First-principles data

1. InW3Te3 [#176]: r2SCAN+rVV10 density 9.70 g/cm³, energy above competing phases 106 meV/atom, cohesive energy 5.13 eV/atom, states at Fermi level 0.06 per eV per atom
2. Na2Zn2Al7P9 [#44]: r2SCAN+rVV10 density 2.61 g/cm³, energy above competing phases 38 meV/atom, cohesive energy 3.84 eV/atom
3. NaBiTiO4 [#14]: r2SCAN+rVV10 density 6.22 g/cm³, energy above competing phases 19 meV/atom, cohesive energy 5.21 eV/atom
4. CsHf2Te3 [#187]: DFT-r2SCAN density 7.41 g/cm³, energy above competing phases 153 meV/atom, cohesive energy 4.25 eV/atom, states at Fermi level 0.45 per eV per atom
5. AcWO4 [#63]: DFT-r2SCAN density 9.34 g/cm³, energy above competing phases 65 meV/atom, cohesive energy 6.77 eV/atom, states at Fermi level 0.25 per eV per atom
6. Sn [P43212]: r2SCAN+rVV10 density 6.51 g/cm³, energy above competing phases 60 meV/atom, cohesive energy 3.41 eV/atom [experiment: Sn (I41/amd): cohesive energy = 300.7 kJ/mol (298 K, enthalpy of atomisation at 298.15 K); Sn (β, I41/amd): density = 7298.4 kg/m³ (288 K)]
7. Mg2AlGe2P5 [C2221]: DFT-r2SCAN density 2.87 g/cm³, energy above competing phases 14 meV/atom, cohesive energy 3.63 eV/atom
8. scheelite-type SrZnF4: DFT-r2SCAN density 4.41 g/cm³, energy above competing phases 17 meV/atom, cohesive energy 4.53 eV/atom